First-principles data

| formula | symmetry | method | magnetic moment per atom [Bohr magnetons per atom] |
|---|---|---|---|
| Na3YH2O2 | R-3m | r²SCAN | 0.00 |
| β-PbO2 | P42/mnm | r²SCAN | 0.00 |
| NbSBr | Imm2 | r²SCAN | 0.00 |
| CsAs4O6F | C2 | HSE06+D3 | 0.00 |